{"compound": "InGaZnO4 (amorphous, surface OH: 6.9 nm⁻²)", "system": "band of the O-H stretch of weakly hydrogen-bonded OH bonded to Ga and In (one mode per cell) at the reacting site before the step O-H* + O-SiH3* → (O)2SiH2* + H2 (earlier: SiH3(NiPr2) binds at O-H and loses NiPr2 as HNiPr2), 1.2 nm² surface cell", "method": "PBEsol", "remark": "not checked against measurements; one small patch, and a learned potential made the glass", "IR intensity per cell from the dynamic dipole normal to the surface [km/mol]": 61}
{"compound": "hydroxylated (101) face of α-cristobalite SiO2 with 4.9 OH nm⁻² present as single silanols", "system": "band of the Si-O stretch of OH bonded to Si (the lower in wavenumber of 2 such; 2 modes per cell) at the reacting site after the step O-H* + Mo(NMe2)4 → O-Mo(NMe2)3* + HNMe2, 1.6 nm² surface cell", "method": "PBEsol", "remark": "not checked against measurements; the product may have lower forms; rough, from few k-points", "IR intensity per cell summed over both in-plane directions [km/mol]": 240}
{"compound": "clean (111) surface of aluminum", "system": "band of the Al-F stretch of F bonded to Al and Mo (mixed with the Mo-F stretch of F bonded to Mo; the higher in wavenumber of 2 such; one mode per cell) at the reacting site after the step MoF6 → MoF5* + F*, 1.1 nm² surface cell", "method": "PBEsol", "remark": "not checked against measurements; the product may have lower forms", "IR intensity per cell from the dynamic dipole normal to the surface [km/mol]": 0.6}
{"compound": "hydroxylated h-La2O3(0001) slab carrying 10.0 OH groups per nm²", "system": "band of the O-H stretch of OH bonded to three La (3 modes per cell) at the reacting site after the step O-H* + MoO2Cl2 → O-MoO2Cl* + HCl, 1.2 nm² surface cell", "method": "PBEsol", "remark": "not checked against measurements; one of several forms of this termination; the product may have lower forms", "IR intensity per cell from the dynamic dipole normal to the surface [km/mol]": 25}